| Compound | Symmetry | System | Theory | Result | expt. |
|---|---|---|---|---|---|
| GeSi4C | Cm | (010) surface, 3.6 Å film | PBE | ionisation energy 5.1 eV | - |
| zincblende indium nitride | - | (110) surface plane, 5.3 Å film | optB88-vdW | calculated minimum direct band gap 0.813 eV | bulk InN (zincblende, F-43m): band gap 0.61 eV (direct) |